First-principles data

Crystal & System & Functional & Remark & Initial-state Ga 1s binding-energy shift (relative to its element's mean in the defect-free film) [eV] & Initial-state Ga 1s binding-energy shift (relative to the same atom without the defect) [eV] \\
\hline
InGaZnO4 in the amorphous state & Ga atom (bonded to 4 O; 3.25 Å from the defect) at interstitial H (charge -1; as a hydroxyl; nearest metals Ga at 2.6 Å, Zn at 2.6 Å, Zn at 2.7 Å, In at 3.0 Å and Ga at 3.2 Å) & r²SCAN & not checked against measurements; a learned potential made the glass; it may ionize in a larger cell; metals trap two of the electrons, and in HSE06 such forms are almost never as stable as charge +1; includes a lasting rearrangement of the glass; without the cell's charged background, about 0.2 eV higher per unit of positive charge; with the core hole its sign may differ & -0.06 & 0.08 \\